Computed values

We ran HSE06 on r2SCAN geometries on the N primary knock-on atom (PKA) in N₄Si₃ (β-Si3N4 structure, off the threefold axes, bonded to 3 Si, 182-atom cell at 0 K, kicked along [0.21 -0.78 0.57 1], 27° from pointing at a bonded neighbour, on a line that passes 0.8 Å from the Si atom 1.5 Å ahead, one trajectory after a recoil of 24.8 eV) (remark: not checked against measurements) and found that its stored energy of the relaxed damage is 9.84 eV.